Computed values

With LAK on r2SCAN geometries, we obtain for an O atom (bonded to 4 In; 3.80 Å from the defect) at interstitial H (charge +1; as a hydroxyl; nearest metals Zn at 2.4 Å, In at 2.7 Å, In at 2.8 Å, In at 3.0 Å and In at 3.5 Å) in non-crystalline In-Zn oxide of metal composition In:Zn = 5:1 (remark: such values missed their lab check; a learned potential made the glass) a C_Q(¹⁷O) of 2.50 MHz.